DFT results

compound & symmetry & method & volume [Å³/atom] \\
\hline
Ag2 Mg1 Se4 Sn1 & I-42m & r2SCAN+rVV10 & 27.0 \\
Ag2CdSiS4 & P21/c & r2SCAN meta-GGA & 22.1 \\
Cr1 Hf1 Mn1 O7 & P-3 & r2SCAN meta-GGA & 12.5 \\
Cd6 Cu12 S12 Sb2 Si5 Te11 & P1 & r2SCANh & 23.6 \\
Sc3Zr2B8Bi2 & P-6m2 & r2SCAN meta-GGA & 13.9 \\
lanthanum monoxide (LaO) & Cm & r2SCAN+rVV10 & 17.9 \\
Al2 Ni10 Y5 & Cm & r2SCAN meta-GGA & 16.1 \\
NaCa6LaCd7As6Se6 & Pm & r2SCAN+rVV10 & 25.4 \\